Calculated properties

monoclinic ZrO2 (space group P21/c) / DD-r2SCANH with spin-orbit coupling / excess of the smallest direct bandgap over the fundamental bandgap at the DD-r2SCANH level: 0.05 eV
Ca2BiO2(AsO4) (space group Cmc21) / DD-r2SCANH with spin-orbit coupling / excess of the smallest direct bandgap over the fundamental bandgap at the DD-r2SCANH level: 0.01 eV
wurtz-kesterite Li₂ZnSnSe₄ / DD-r2SCANH with spin-orbit coupling / excess of the smallest direct bandgap over the fundamental bandgap at the DD-r2SCANH level: 0.00 eV
Bi₂SnS₄ (space group R3̄m, rhombohedral) / DD-r2SCANH with spin-orbit coupling / excess of the smallest direct bandgap over the fundamental bandgap at the DD-r2SCANH level: 0.18 eV
Mg₄ZnSe₅ (space group Cmc2₁, orthorhombic) / DD-r2SCANH with spin-orbit coupling / excess of the smallest direct bandgap over the fundamental bandgap at the DD-r2SCANH level: 0.00 eV
ZnBe₃Te₄ (space group P4̄3m, cubic) / DD-r2SCANH with spin-orbit coupling / excess of the smallest direct bandgap over the fundamental bandgap at the DD-r2SCANH level: 0.00 eV
Cu₂GaAlTe₄ (space group I4̄, tetragonal) / DD-r2SCANH with spin-orbit coupling / excess of the smallest direct bandgap over the fundamental bandgap at the DD-r2SCANH level: 0.14 eV
chalcopyrite CdSiAs2 (space group I-42d) / DD-r2SCANH with spin-orbit coupling / excess of the smallest direct bandgap over the fundamental bandgap at the DD-r2SCANH level: 0.00 eV
Mg₂SeS (space group P4̄m2, tetragonal) / DD-r2SCANH with spin-orbit coupling / excess of the smallest direct bandgap over the fundamental bandgap at the DD-r2SCANH level: 0.00 eV
AgHg₂GaS₄ (space group I4̄, tetragonal) / DD-r2SCANH with spin-orbit coupling / excess of the smallest direct bandgap over the fundamental bandgap at the DD-r2SCANH level: 0.00 eV
RuSeS (space group P2₁3, cubic) / DD-r2SCANH with spin-orbit coupling / excess of the smallest direct bandgap over the fundamental bandgap at the DD-r2SCANH level: 0.31 eV
ullmannite-type IrSbSe (space group P213) / DD-r2SCANH with spin-orbit coupling / excess of the smallest direct bandgap over the fundamental bandgap at the DD-r2SCANH level: 0.17 eV
Y6UO12 (space group R-3) / DD-r2SCANH with spin-orbit coupling / excess of the smallest direct bandgap over the fundamental bandgap at the DD-r2SCANH level: 0.03 eV
Cu₂InGaS₄ (space group I4̄2m, tetragonal) / DD-r2SCANH with spin-orbit coupling / excess of the smallest direct bandgap over the fundamental bandgap at the DD-r2SCANH level: 0.00 eV
Sn2O3 (space group R-3) / DD-r2SCANH with spin-orbit coupling / excess of the smallest direct bandgap over the fundamental bandgap at the DD-r2SCANH level: 0.32 eV
Ba₃Sm₂WO₉ (space group P3̄m1, trigonal) / DD-r2SCANH (remark: 4f levels left out) / excess of the smallest direct bandgap over the fundamental bandgap at the DD-r2SCANH level: 0.07 eV
Y₃BiS₆ (space group P2₁, monoclinic) / DD-r2SCANH with spin-orbit coupling / excess of the smallest direct bandgap over the fundamental bandgap at the DD-r2SCANH level: 0.05 eV
K2MgZnF6 (space group Fm-3m) / DD-r2SCANH with spin-orbit coupling / excess of the smallest direct bandgap over the fundamental bandgap at the DD-r2SCANH level: 0.00 eV
Na₂MgGeO₄ (space group Pc, monoclinic) / DD-r2SCANH with spin-orbit coupling / excess of the smallest direct bandgap over the fundamental bandgap at the DD-r2SCANH level: 0.10 eV
MgGa₂Te₄ (space group I4̄, tetragonal) / DD-r2SCANH with spin-orbit coupling / excess of the smallest direct bandgap over the fundamental bandgap at the DD-r2SCANH level: 0.18 eV
silver indium molybdate (space group C2, monoclinic) / DD-r2SCANH with spin-orbit coupling / excess of the smallest direct bandgap over the fundamental bandgap at the DD-r2SCANH level: 0.04 eV
monoclinic Y₂MoO₆ / DD-r2SCANH with spin-orbit coupling / excess of the smallest direct bandgap over the fundamental bandgap at the DD-r2SCANH level: 0.01 eV
pyrochlore Y2Ge2O7 (space group Fd-3m) / DD-r2SCANH with spin-orbit coupling / excess of the smallest direct bandgap over the fundamental bandgap at the DD-r2SCANH level: 0.09 eV
RuTeSe (space group P213) / DD-r2SCANH with spin-orbit coupling / excess of the smallest direct bandgap over the fundamental bandgap at the DD-r2SCANH level: 0.20 eV
orthorhombic bismuth tantalate / DD-r2SCANH with spin-orbit coupling / excess of the smallest direct bandgap over the fundamental bandgap at the DD-r2SCANH level: 0.00 eV
cubic hafnium molybdate (space group P2₁3, cubic) / DD-r2SCANH with spin-orbit coupling / excess of the smallest direct bandgap over the fundamental bandgap at the DD-r2SCANH level: 0.10 eV
Er₄OsBr₄ (space group C2/c, monoclinic) / DD-r2SCANH (remark: 4f levels left out) / excess of the smallest direct bandgap over the fundamental bandgap at the DD-r2SCANH level: 0.01 eV
Sr₂La₂O₅ (space group Cmce, orthorhombic) / DD-r2SCANH with spin-orbit coupling / excess of the smallest direct bandgap over the fundamental bandgap at the DD-r2SCANH level: 0.02 eV
Cu₂Ga₂Se₃S (space group C2, monoclinic) / DD-r2SCANH with spin-orbit coupling / excess of the smallest direct bandgap over the fundamental bandgap at the DD-r2SCANH level: 0.00 eV
TlTi2(PO4)3 (space group R-3c) / DD-r2SCANH with spin-orbit coupling / excess of the smallest direct bandgap over the fundamental bandgap at the DD-r2SCANH level: 0.02 eV
Sc₂Ge₃O₉ (space group P6₃/mcm, hexagonal) / DD-r2SCANH with spin-orbit coupling / excess of the smallest direct bandgap over the fundamental bandgap at the DD-r2SCANH level: 0.14 eV
LiLuW2O8 (space group P2/c) / DD-r2SCANH with spin-orbit coupling / excess of the smallest direct bandgap over the fundamental bandgap at the DD-r2SCANH level: 0.12 eV